crystal; space group; case; method; remark; result
MgSc3Pd12; P4/mmm, no. 123; neutral magnesium antisite on the palladium site (Mg_Pd) (site 1 of 5), 32-atom cell; PBEsol; -; density of states within about 0.4 eV of the Fermi energy 0.643 states/eV per atom
ScNi3Ga2; P63/mmc; (10-10) surface, 3.5 Å film; PBEsol; -; density of states within about 0.2 eV of the Fermi energy 0.720 states/eV per atom
PdCu5; Cmmm; (100) surface, 5.5 Å film; optB88-vdW; doubtful: it includes the strain energy of another functional's geometry; surface energy σ 1.87 J m⁻²
Sr2Au3Ag (010) surface; Cm, no. 8; 4.7 Å film; r2SCAN; -; surface energy σ 0.86 J m⁻²
Cd2Zn5S5Te2; R3m, no. 160; arsenic-for-sulfur substitution (As_S) (site 1 of 5), 1 in 15; HSE06; doubtful; calculated largest energy gap near the Fermi level 1.210 eV
Sr2ZrTiO6; I4/m, no. 87; -; HSE06; -; calculated direct gap Eg,dir 4.207 eV
Sr3Ag2In9; C2/m, no. 12; neutral indium antisite on the strontium site (In_Sr) (17-fold site), 28-atom cell; PBEsol; -; density of states within about 0.4 eV of the Fermi energy 0.327 states/eV per atom
Ta17CuN18; R3m, no. 160; -; r2SCAN+SOC; -; density of states within about 0.4 eV of the Fermi energy 0.193 states/eV per atom